At the revPBE+D3 level, a neutral interstitial hydrogen atom in Zn2CaP2 in P-3m1 (supercell size: 30 atoms, reference: pure elements) (remark: doubtful: it includes the strain energy of another functional's geometry) shows a defect formation enthalpy ΔH_f of 1.7 eV.
At the PBEsol level, Sc2OSSe in P63mc (remark: without LO-TO splitting) shows a highest Γ-point phonon frequency of 422 1/cm.
At the vdW-DF-cx level, an indium atom occupying a tin lattice site (site 1 of 2) in Sn2CdMgO6 in R3 (1 in every 8 substituted) shows a calculated widest band gap in the vicinity of the Fermi level of 1.654 eV and a calculated electronic gap between occupied and empty levels of 0.000 eV.
At the PBEsol level, a nickel atom occupying a rhodium lattice site in Al4CuRh in I422 (1 in every 4 substituted) shows a mean density of states in a window of roughly ±0.4 eV centred on E_F of 0.394 states/eV per atom.
At the LDA level, Sn substituting for Al (site 2 of 2) in Al2Ga3As5 in Cm (1 in 6) (remark: doubtful) shows a ΔE_sub of 1.6 eV.
According to HSE06, the (010) surface of HfTiS4 in Cmmm (16.8 Å film) has a conduction band minimum below the vacuum level of 5.7 eV.
According to PBEsol, a phosphorus atom occupying a carbon lattice site (next to 1 Si and 3 Ta) in TaSiC2 in P3m1 (1 in every 16 substituted) has a ΔE_sub of 0.7 eV.
At the PBE level, the (11-20) surface of GaAlSb2 in P3m1 (8.8 Å film) shows a conduction band minimum below the vacuum level of 3.9 eV.
At the LDA level, a boron atom occupying a germanium lattice site (site 3 of 4) in ordered GeS0.25Se0.75 in Pm (1 in every 16 substituted) shows a net spin magnetization integrated over the cell of 0.905 μ_B and a highest spin moment of any atom of 0.092 μ_B.
According to PBE, a neutral Sc vacancy in O3-NaScO2 in R-3m (28-atom cell, from the pure elements) has a defect formation enthalpy ΔH_f of 12.7 eV.
At the PBEsol level, Mg2Cd2S2TeSe in Pm shows an average volume per atom of 27 Å3/atom.
According to PBEsol, Ti3C2F in P-4m2 has an a-axis lattice constant of 2.902 Å and a length of lattice vector c of 8.006 Å.
At the SevenNet-l3i5 (machine-learned potential) level, TiIrO4 in P21/c shows a bulk modulus B_0 of 233 GPa.
According to PET-OMat-S (machine-learned potential), a (11-20)-oriented surface of AlGa2P3 in P3m1 (3.8 Å thick film) has a surface energy per unit area of 0.6 J m⁻².
According to HSE06@PBE, a (100) film of Mg3H2Cl4 (about 7 Å thick (on the ordered crystal's own axes), with I for the outermost Cl) has a conduction band minimum below the vacuum level of 2.8 eV.
According to PET-OMat-S (machine-learned potential), a neutral Si-on-Ge antisite (site 4 of 5) in SnGe5Si2 in R3m (32-atom cell, from the pure elements) has a defect formation enthalpy ΔH_f of 0.1 eV.